First-principles data

Q: What does rev-vdW-DF2//r2SCAN+rVV10 give for the reaction H2S(g) → S(surface) + H2(g) on initially bare Ir(111), after adsorbing 7.9 S per nm² (0.76 nm² cell) (remark: r2SCAN+rVV10 missed its lab check)?
A: The mean reaction energy between zero coverage and this coverage is -1.64 eV.

Task: estimate the r2SCAN+rVV10 result for the reaction N(surface) + 3 HF(g) → 3 F(surface) + NH3(g) on rearranged form of bare β-Si3N4(0001), after replacing 5.3 N per nm² by 3 F each (1.50 nm² cell) (remark: not checked against measurements; a rebuilt layer, which a real surface needn't reach; its edge-sharing tetrahedra may be unusually reactive).
Answer: mean reaction energy between zero coverage and this coverage -5.87 eV and avg. reaction energy, initial coverage 4.0 nm⁻², final coverage as stated -3.11 eV

Q: What does rev-vdW-DF2//r2SCAN+rVV10 give for the reaction OH(surface) + HF(g) → F(surface) + H2O(g) on amorphous HfO$_2$ surface with a starting OH density of 6.7 nm⁻², of which 1.7 nm⁻² has been replaced by fluorine (simulation cell with a 1.20 nm² cross-section parallel to the surface) (remark: not checked against measurements; one patch of a glass that a learned potential made)?
A: The mean reaction energy between zero coverage and this coverage is -0.59 eV and the avg. reaction energy, initial coverage 0.8 nm⁻², final coverage as stated is -0.47 eV.

Task: estimate the RPBE//r2SCAN+rVV10 result for the reaction O(surface) + H2S(g) → S(surface) + H2O(g) on initially bare wurtzite ZnO(10-10), after replacing 0.7 O per nm² by S (1.34 nm² cell) (remark: not checked against measurements).
Answer: mean reaction energy between zero coverage and this coverage -1.11 eV

Q: What does rev-vdW-DF2//r2SCAN+rVV10 give for the reaction F(g) → F(surface) on initially clean Ge(100)-p(2×2) with buckled dimers after adsorption of 6.3 F atoms per nm² (simulation cell with a 1.28 nm² cross-section parallel to the surface) (remark: r2SCAN+rVV10 missed its lab check on metals)?
A: The mean reaction energy between zero coverage and this coverage is -4.62 eV.

Task: estimate the rev-vdW-DF2//r2SCAN+rVV10 result for the reaction 1/2 F2(g) → F(surface) on F/NiAl(110) with 8.7 F atoms nm⁻² adsorbed on the originally clean surface (simulation cell with a 0.92 nm² cross-section parallel to the surface) (remark: r2SCAN+rVV10 missed its lab check; a rebuilt layer, which a real surface needn't reach).
Answer: mean reaction energy between zero coverage and this coverage -4.18 eV and avg. reaction energy, initial coverage 4.3 nm⁻², final coverage as stated -4.42 eV

Task: estimate the RPBE//r2SCAN+rVV10 result for the reaction H(g) → H(surface) on reconstruction of the clean β-phase Ga$_2$O$_3$ (010) face, decorated with 20.4 hydrogen adatoms per nm² (simulation cell with a 1.37 nm² cross-section parallel to the surface) (remark: not checked against measurements; a rebuilt layer, which a real surface needn't reach).
Answer: mean reaction energy between zero coverage and this coverage -2.35 eV

Task: estimate the HSE06//r2SCAN+rVV10 result for the reaction HF(g) → HF(surface, split or whole) on HF-dosed SiO$_2$ (0001) surface (α-quartz, initially 9.7 geminal Si-OH per nm²) after adsorption of 0.7 HF per nm² (simulation cell with a 1.44 nm² cross-section parallel to the surface) (remark: not checked against measurements).
Answer: mean reaction energy between zero coverage and this coverage -0.60 eV